First-principles data

With PBE0@PBE, we obtain for LaTaO₄ (space group No. 115) a calculated Eg (direct) of 5.196 eV. Calculations on AgC2N3 (space group Cmcm) with HSE06+D3(BJ) yield a calculated Eg (direct) of 4.419 eV.